Simulation summary

Task: estimate the LC-ωPBE result for a near-interfacial In DB backed by one O and two P in the Al2O3/InP(001) heterostructure (In-terminated substrate) (0.5 Å into the InP from interface 1, the upper cation-terminated (001) face of InP against Al2O3, total charge 0, reaction: In• + HCl → In-Cl + H) (remark: one path at one site in one model; the released atom ends up bonded, not free; not checked against measurements).
Answer: IS energy referenced to the separated reactants, neutral dangling bond and gas-phase HCl -0.08 eV